First-principles data

uncovered (0001) face of ruthenium, surface Ru atom (bonded to 9 Ru, and to S of the adsorbate; level with the adsorbate-free surface's top heavy atom; one of 2 alike) beside intact adsorbed PhSH, surface coverage 0.99 nm⁻² | RPBE ΔSCF on r2SCAN+rVV10 geometries (remark: its lab check passed, but had no case like this; at best metastable, as a reacted form is lower) | Ru 3d5/2 XPS peak position on a Fermi-referenced binding-energy scale calibrated with one measured line: 279.77 eV | Ru 3d5/2 chemical shift referenced to the substrate's own Ru 3d5/2 line: -0.23 eV